Calculated properties

With LDA, we obtain for InGaAsSb [R3m, rhombohedral] (uniaxial [0001] strain of +4.5%) a mean lateral strain ε_lat of -0.858 %.
Calculations on Ti₂SnBa₃O₉ [P4/mmm, tetragonal] (uniaxial [001] strain of +0.8%) with PBE yield a mean lateral strain ε_lat of -0.207 %.
Calculations on ZrHfC₂ [P4/mmm, tetragonal] (uniaxial [001] strain of -3.6%) with PBEsol yield a mean lateral strain ε_lat of 0.660 %.
With PBE, we obtain for InTlClBr [P4mm, tetragonal] (uniaxial [001] strain of -1%) a mean lateral strain ε_lat of 0.093 %.